DFT results

Task: estimate the r2SCAN+D4 result for sulfur substituting for phosphorus (site 5 of 5) in ordered Ga$_{0.625}$Al$_{0.375}$P$_{0.625}$As$_{0.375}$ (Pm) (1 out of 10).
Answer: substitution energy 0.24 eV

Task: estimate the PET-MAD-S 1.6 (machine-learned potential) result for tellurium substituting for antimony (site 2 of 5) in Al$_{4}$Ga$_{2}$AsSb$_{5}$ (C2) (1 out of 15).
Answer: substitution energy -0.30 eV

Task: estimate the MACE-MPA-0 (machine-learned potential) result for Pb substituting for Si in Zr2Si (I4/mcm) (1 in 8).
Answer: substitution energy 2.55 eV

Q: What does r2SCAN meta-GGA give for Pb substituting for Sr in rock-salt SrO (Fm-3m) (1 in 16)?
A: The substitution energy is 3.65 eV.

Q: What does PET-OMat-S (machine-learned potential) give for sodium substituting for calcium in CuYCaSTe$_{2}$ (Cmcm) (1 out of 6)?
A: The substitution energy is 1.57 eV.

Task: estimate the DFT (PBEsol) result for oxygen substituting for nitrogen in TiHfN (P3m1) (1 out of 9).
Answer: substitution energy -1.48 eV

Task: estimate the SevenNet-l3i5 (machine-learned potential) result for cadmium substituting for indium in ordered PdIn$_{0.5}$Ga$_{0.5}$ (P6$_{3}$/mmc) (1 out of 8).
Answer: substitution energy 0.34 eV

Q: What does r2SCAN meta-GGA give for silicon substituting for gallium in GaCoFe$_{2}$ (P4/mmm) (1 out of 8)?
A: The substitution energy is -0.18 eV.

Q: What does r2SCAN meta-GGA give for Na substituting for Ca in Ca3YAu4 (Im-3m) (1 in 12)?
A: The substitution energy is 1.01 eV.

Q: What does r2SCAN meta-GGA give for hafnium substituting for calcium in YCa$_{6}$Se$_{8}$ (I4/mmm) (1 out of 12)?
A: The substitution energy is -1.07 eV.

Q: What does PET-OMat-S (machine-learned potential) give for iron substituting for copper in CuAu$_{3}$ (Pm$\bar{3}$m) (1 out of 8)?
A: The substitution energy is 0.72 eV.

Task: estimate the HSE06+D3(BJ) result for selenium substituting for sulfur (site 3 of 6) in ordered SnS$_{1.5}$Te$_{0.5}$ (P3m1) (1 out of 18).
Answer: substitution energy 0.23 eV

Task: estimate the r2SCAN meta-GGA result for cadmium substituting for aluminum (site 1 of 2) in TaAlBa$_{2}$O$_{6}$ (R$\bar{3}$m) (1 out of 4) (remark: doubtful).
Answer: substitution energy 6.72 eV

Q: What does PET-OMat-S (machine-learned potential) give for tin substituting for indium in InScLa (P4/nmm) (1 out of 8)?
A: The substitution energy is -0.88 eV.

Q: What does r2SCAN meta-GGA give for germanium substituting for indium in In$_{2}$Mg$_{2}$Ca$_{2}$Ba (R$\bar{3}$m) (1 out of 8)?
A: The substitution energy is -0.31 eV.

Task: estimate the HSE06 hybrid DFT result for niobium substituting for vanadium (site 1 of 2) in Ga$_{2}$RuV$_{5}$ (P$\bar{4}$m2) (1 out of 20).
Answer: substitution energy 0.31 eV

Task: estimate the rev-vdW-DF2 result for arsenic substituting for silicon (5-fold site) in GaPt$_{4}$Ca$_{2}$Si$_{3}$ (C222) (1 out of 9) (remark: doubtful: it includes the strain energy of another functional's geometry).
Answer: substitution energy 0.52 eV

Task: estimate the r2SCAN meta-GGA result for gallium substituting for tin in Sn$_{4}$AuPd (P4/mmm) (1 out of 16).
Answer: substitution energy -0.15 eV

Task: estimate the DFT (PBEsol) result for tellurium substituting for arsenic (site 2 of 2) in Ga$_{3}$As$_{2}$Sb (P31m) (1 out of 12) (remark: doubtful).
Answer: substitution energy 0.46 eV

Q: What does MACE-MPA-0 (machine-learned potential) give for P substituting for S in Y6ZnTe3S2 (C2/m) (1 in 6)?
A: The substitution energy is 0.56 eV.

Q: What does PET-OMat-S (machine-learned potential) give for niobium substituting for molybdenum in Mo$_{2}$Si (I4/mcm) (1 out of 16)?
A: The substitution energy is -0.39 eV.

Task: estimate the r2SCAN+D3(BJ)-ATM result for Zn substituting for Nb in cubic perovskite BaNbO3 (Pm-3m) (1 in 8).
Answer: substitution energy 1.82 eV

Q: What does PET-MAD-S 1.6 (machine-learned potential) give for Bi substituting for Sn in Sc5Sn3 (P63/mcm) (1 in 12)?
A: The substitution energy is 0.20 eV.

Task: estimate the DFT (PBEsol) result for rhenium substituting for silicon in Mn5Si3-type Nb$_{5}$Si$_{3}$ (1 out of 12).
Answer: substitution energy 2.29 eV

Task: estimate the r2SCAN+SOC result for tantalum substituting for calcium in Cu$_{2}$CaO$_{3}$ (Pmmn) (1 out of 8) (remark: doubtful: it includes the strain energy of another functional's geometry).
Answer: substitution energy -0.72 eV

Task: estimate the GAM result for Mo substituting for Cu in delafossite CuInO2 (R-3m) (1 in 7).
Answer: substitution energy 2.18 eV

Q: What does HSE06+D3(BJ) give for Se substituting for Te in ZrOTe (P4/nmm) (1 in 8) (remark: doubtful: it includes the strain energy of another functional's geometry)?
A: The substitution energy is -0.73 eV.

Q: What does r2SCAN meta-GGA give for antimony substituting for silicon (site 1 of 3) in CaSiO$_{3}$-walstromite (1 out of 6)?
A: The substitution energy is 6.89 eV.

Q: What does HSE06 hybrid DFT give for niobium substituting for hafnium in InHf$_{2}$N (P6$_{3}$/mmc) (1 out of 16) (remark: doubtful)?
A: The substitution energy is 0.78 eV.

Task: estimate the r2SCAN meta-GGA result for beryllium substituting for aluminum in TiSi2-type Al$_{2}$Ru (1 out of 32).
Answer: substitution energy 1.04 eV

Q: What does r2SCAN meta-GGA give for O substituting for Cl in RbGeF2Cl (P21/m) (1 in 6)?
A: The substitution energy is 0.39 eV.

Q: What does SevenNet-0 (machine-learned potential) give for ruthenium substituting for manganese in Heusler Co$_{2}$MnSi (Fm$\bar{3}$m) (1 out of 8)?
A: The substitution energy is 1.35 eV.